DFT results

Formula; Symmetry; System; Theory; Remark; Result
Sc2In3AlN6; Cm; -3.6% biaxial strain in the (001) plane, other dimensions held; MACE-MPA-0 (machine-learned potential); -; "energy relative to the unstrained cell 46.97 meV/atom; mean in-plane stress, positive in tension -19.95 GPa"
LiCaAlSb2; Pmmm; -; PBE; doubtful; density of states within about 0.2 eV of the Fermi level 0.426 states/eV per atom
Ga3Al3As5Sb; P3m1; -; PET-OMat-S (machine-learned potential); -; bulk modulus 59 GPa
Cu2TiWO6; R3; -; PBE; -; volume 10.8 Å³ per atom
ε-FeSi; P213; -3% uniaxial strain along [001]; PBE; -; lowest optical phonon at the zone centre (negative if imaginary) 205.3 cm⁻¹
cubic perovskite cesium calcium fluoride; -; +1% biaxial strain in the (001) plane; PBE; -; "energy relative to the unstrained cell 0.835 meV/atom; mean in-plane stress, positive in tension 0.986 GPa"
Li6F5Br; P2/m; at 6 GPa; PBE; -; mean electron mass 0.81 electron masses
Al2NP; P3m1; -2.4% biaxial strain in the (0001) plane; PBEsol; -; "lattice constant a 3.377 Å; density 2.841 g/cm³; mean distance to the nearest neighbour 2.012 Å; longest distance from N to its first shell of neighbours 2.013 Å; strain normal to the (0001) plane 1.559 %"
Pd3Ga2Sb2; C2/m; -; PET-OMat-S (machine-learned potential); -; energy of formation -0.42 eV per atom
CrFeHgZn; P4mm; at 6 GPa; PBEsol; not the ground state; net moment 1.32 μB per atom
NbWS2Se2; -; 2D sheet, -1.5% biaxial strain in its plane; r2SCAN+rVV10; -; calculated band gap 0.00 eV
Ca6SnO8; Fm-3m; -; PBE; -; mean electron mass 0.42 electron masses
Sc2AlN3; I4/mmm; +2.4% biaxial strain in the (110) plane; rev-vdW-DF2; -; calculated smallest direct gap 0.469 eV
CdBiSe2Cl; -; 2D sheet; PBEsol; -; hole mass (harmonic mean over directions) 0.383 m_e
ordered In0.75Ga0.25Sb; P-43m; -; PET-OMat-S (machine-learned potential); -; "Vickers hardness (empirical estimate) 2.785 GPa; longitudinal speed of sound in a polycrystal 3.382 km/s; transverse speed of sound in a polycrystal 1.854 km/s; elastic Debye temperature 188.4 K"
ordered Ta0.2Nb0.8P; R-3m; -; PBE; -; volume 16.4 Å³ per atom
In2GaAs3; P63mc; -1% biaxial strain in the (0001) plane; PET-MAD-S 1.6 (machine-learned potential); -; volume 26.2 Å³ per atom
CoNiO4; -; sheet, +2% uniaxial strain along a shortest lattice vector; PBE; -; net moment 0.17 μB per atom
Si3P4; P63/m; at 1 GPa; MACE-MPA-0+D3(BJ) (machine-learned potential); -; volume 20.2 Å³ per atom
Hf2ZrSnO8; Pmm2; -; PBE; -; energy of formation -2.98 eV per atom
Hf3NbS8; P2/m; -; r2SCAN+D3(BJ); -; density of states within about 0.4 eV of the Fermi level 0.235 states/eV per atom
LaNbC2; P4/mmm; -; r2SCAN; -; "density of states within about 0.2 eV of the Fermi level 0.199 states/eV per atom; mean Fermi velocity 4.814 10⁵ m/s"
Ta2VC3; Immm; +1.5% biaxial strain in the (100) plane, other dimensions held; LDA; doubtful; energy relative to the unstrained cell 10.33 meV/atom
LaScGeI2; -; 2D sheet; HSE03; doubtful; ionization potential 4.76 eV